Simulation summary

Compound	Space group	Functional	Density [g/cm³]	Mean distance to the nearest neighbour [Å]	Lattice constant c [Å]	Mean distance from the Hf site to its 14 nearest neighbours [Å]
HfGaAl	Pmma	r2SCAN	8.863	2.650	7.515	2.989